First-principles data

crystal	theory	zero-point energy correction at the permeation transition state relative to the free gas [eV]
single H₂O molecule on a suspended graphene membrane with a nanopore left by one missing six-membered ring and 6 nitrogen atoms replacing the rim carbons	r2SCAN+rVV10	0.113